First-principles data

r2SCAN+rVV10//rev-vdW-DF2 predicts that the reaction Al(acac)(CH3)2* → Al(CH3)2* + acac* on Mo(111) (acac: acetylacetonate) (remark: the same calculation in rev-vdW-DF2 missed its lab check; the barrier may be far too high, as the path may not begin at the reactant's lowest pose) has an energy barrier for the surface reaction from the adsorbed initial state of 0.51 eV and an ETS relative to the gas-phase reactant of -3.09 eV.

r2SCAN+rVV10//rev-vdW-DF2 gives the reaction Hdmpd* → dmpd* + H* on Ru(0001) (Hdmpd: 2,4-dimethyl-1,3-pentadiene, dmpd: 2,4-dimethylpentadienyl) (remark: the same calculation in rev-vdW-DF2 missed its lab check) an energy barrier for the surface reaction from the adsorbed initial state of 0.45 eV and an ETS relative to the gas-phase reactant of -2.55 eV.

RPBE//rev-vdW-DF2 gives the elementary step CHCHC* → CCHC* + H* on O-covered Rh(111) with 7.9 preadsorbed O atoms per nm² (1.01 nm² cell) (remark: the layer rearranges into a higher form than its reference, and a lower one may exist; the search may have missed a lower arrangement of the layer) an energy barrier for the surface reaction from the adsorbed initial state of 1.03 eV, a reverse reaction barrier with respect to separately adsorbed products of 0.31 eV and a ΔEa,app (covered − clean), with gas-phase reference states of 2.01 eV.